Simulation summary

Formula	System	Functional	Remark	Result
S substituted for the threefold-coordinated N of a dangling bond backed by three Ga, near the interface of SiO₂ with the polar faces of GaN	1.1 Å into the GaN from interface 2, the N face, (000-1), of GaN against SiO2	HISS	one site in one model; not checked against measurements	passivation reaction energy (negative if exothermic) exchanging atoms with orthorhombic S8 and N2 molecules (Fermi level at mid-gap of GaN) -1.56 eV
S on the N site of a two-Si-coordinated N dangling bond near the Si₂N₂O/Si(001) interface	3.2 Å into the amorphous Si2N2O from interface 2	HSE06	one site in one model; not checked against measurements	passivation reaction energy (negative if exothermic) exchanging atoms with orthorhombic S8 and N2 molecules (Fermi level at mid-gap of Si) -1.02 eV